Simulation summary

Within DD-PBE0 on HSE06 geometries, a complex of a substitutional Mg impurity at the B site and a N monovacancy in zinc-blende BN (charge +1, spin 1/2, about C3v symmetry, nucleus: B with 4 N at 1.55 to 1.57 Å, 2.56 Å from the atom with the most spin, mean of 3 alike) is found to have an a_iso(¹¹B) of 2.36 MHz, a ¹¹B anisotropic hyperfine constant b (A∥ = a + 2b) of 0.73 MHz and a net spin within the atom's Voronoi cell of 0.003 electrons.